Computed values

the gas-phase reaction AlH(NMe2)2 → Al(NMe2)2 + H
functional: a collision-limit estimate on CCSD(T)//PBE0-D3(BJ)
remark: not checked against measurements
upper bound on log10(k∞/s⁻¹) at 200 °C: -23.5
upper bound on log10(k∞/s⁻¹) at 300 °C: -16.5
upper bound on log10(k∞/s⁻¹) at 400 °C: -11.6

Si-I, substitutional Ir dopant (Ir_Si), charge 0, spin 1/2, about C3v symmetry, nucleus: Si with 1 Ir at 2.31 Å and 3 Si at 2.35 to 2.39 Å, 2.31 Å from the atom with the most spin, mean of 3 alike
functional: r2SCAN on HSE06 geometries
remark: rough, as it's sensitive to the k-mesh; the isotropic part lacks core polarization
isotropic part of the ²⁹Si hyperfine tensor: -0.35 MHz
anisotropic ²⁹Si hyperfine constant b (A∥ = a + 2b): -2.81 MHz

second transition state for Si–O bond cleavage in Si(OSiH3)2(OH)-OSiH3 (SiO2 cluster model) by HF in aqueous solution, 3 further explicit waters, etchant at 1 mol/L, associative path; at this point: H transfer
functional: B3LYP-D4/C-PCM
Si–O distance to the leaving group: 1.845 Å
imaginary-mode frequency νi (magnitude): 459 cm⁻¹

the reaction Rh(acac)* → Rh(CH3C(O)CHC(CH2)O)* + H* on Si-terminated MnP-type RhSi(011) (axes b < a < c), acac: acetylacetonate
functional: rev-vdW-DF2
remark: this method puts whole depositions too far uphill
ΔEr (each adsorbed species calculated separately): 0.59 eV

hydroxylated (-111) surface of monoclinic HfO2 with 2.3 terminal and 2.3 bridging OH groups per nm², N atom (bonded to 2 H and N, and to Hf of the surface; donating an H bond to O) of intact adsorbed N2H4, coverage 0.76 per nm²
functional: r2SCAN on r2SCAN+rVV10 geometries
Q_Bader of N (ground state): -0.91 e
final-state Bader charge of N, including the core-hole charge: -1.01 e
adsorbate Bader electron gain in the core-hole state (overstates charge transfer): 0.20

unsupported (001) nanosheet of 6 cation layers taken from the θ polymorph of Al2O3 (C2/m), indexed on a 11.8 × 2.9 × 5.6 Å cell, in-plane lattice relaxed, with areas as cut, bare
functional: PBEsol on r2SCAN+rVV10 geometries
remark: not checked against measurements
energy of the crystal that it was cut from relative to the bulk α (corundum, R-3c) phase: 94.7 meV per cation

a-InGaZnO4 (low density, 4.75 g/cc), O atom (bonded to 2 In and 1 Ga; 2.88 Å from the defect) at interstitial H (charge -1; as H on metal; nearest metals Ga at 1.6 Å, Ga at 2.0 Å, Ga at 2.8 Å, Zn at 3.3 Å and In at 3.4 Å)
functional: HSE06 on r2SCAN geometries
remark: such values missed their lab check; a learned potential made the glass; usually not the lowest form at this charge
¹⁷O quadrupolar coupling constant C_Q: 5.01 MHz

hydroxylated α-quartz SiO2(0001) surface with a geminal silanol density of 9.7 OH/nm², etch step (*O)2Si(OH)2 + HI(g) → (*O)2SiI(OH) + H2O(g) (HI replacing OH), 1.44 nm² cell
functional: ωB97M-V//r2SCAN+rVV10 with a CCSD(T) cluster correction
remark: not checked against measurements
ΔE_ads before reaction (negative if bound): -0.24 eV
net reaction energy including product desorption, relative to the separated reactants: 0.78 eV
reaction energy from the separated reactants to the adsorbed products, before desorption: 0.34 eV
E_des of the gaseous product: 0.44 eV

a Ge vacancy near the interface of pseudomorphic Si0.75Ge0.25 on Si(001), 2.1 Å into the Si0.75Ge0.25 from interface 1, at a site bonded to 4 Si
functional: r2SCAN meta-GGA
remark: one site in one model; shallow levels aren't counted; a nearby site is lower; a lower state of another sort isn't counted
most stable defect charge state with the Fermi energy at the valence-band maximum of Si0.75Ge0.25: 0.00 e
stable defect charge state at EF = EC of Si0.75Ge0.25: -2 e

CH3CH(C)NCHCNCCH2* → CH3CH(C)NCHCNCCH* + H* on Ni(111)
functional: optB88-vdW//rev-vdW-DF2
remark: the same calculation in rev-vdW-DF2 missed its lab check; close to its periodic image, so may depend on the cell's size
activation energy from the adsorbed reactant: 0.66 eV

bare W(110), bis(cyclopentadienyl)cobalt adsorbed, 1.13 nm² cell
functional: r2SCAN+rVV10
remark: the adsorbed molecule has a nearly broken bond
shortest distance from the molecule's Co to the surface's W: 2.51 Å
shortest distance from the molecule's C to the surface's W: 2.20 Å
percentage elongation of the most stretched Co-C bond of the adsorbate: 109 %
net Bader charge of the adsorbed molecule: -1.59 e

a 5-atom Ir cluster on β-Si3N4(10-10) with 4.5 NH2 and 4.5 NH per nm²
functional: r2SCAN+rVV10
remark: this method missed its lab check; reactions weren't searched for, so a lower one may exist
relative energy of the surface-bond-cleaving geometry versus the lowest-lying intact geometry: -0.77 eV

baddeleyite (ZrO2), Si-on-Zr substitution (Si_Zr), charge -1, spin 1/2, about C1 symmetry, nucleus: Zr with 7 O at 2.04 to 2.28 Å, 3.46 Å from the atom with the most spin
functional: HSE06 hybrid DFT
remark: the isotropic part lacks core polarization
anisotropic component (A∥ − A_iso)/2 of the ⁹¹Zr hyperfine tensor: -1.19 MHz

aniline adsorbed on bare β-Mo2N(001), coverage 0.69 per nm², intact
functional: r2SCAN+rVV10
remark: the surface is metastable, as it has a lower form
surface preparation energy (distortion to the adsorption geometry): 0.65 eV
E_def(adsorbate): 1.84 eV
interaction energy between the distorted adsorbate and distorted surface: -5.16 eV
nonlocal dispersion component of E_ads: -0.72 eV

reaction Ru(cymene)(chd)* → Ru(cyclo[C(C(CH3)2)CHCHC(CH3)CHCH])(chd)* + H* on Ru(10-11), chd: 1,3-cyclohexadiene, cymene: p-cymene
functional: RPBE//rev-vdW-DF2
remark: this method puts whole depositions too far uphill
ΔEr (each adsorbed species calculated separately): -1.73 eV

H interstitial in amorphous In2O3, 180-atom sample no. 3, Fermi level at the conduction band minimum, against ½H2
functional: HSE06 hybrid DFT
remark: a learned potential made the glass; not checked against measurements
E_form (q = +1, most stable site): -1.75 eV
energy of formation at the most favourable site (charge -1, only the hydride included at -1): 1.29 eV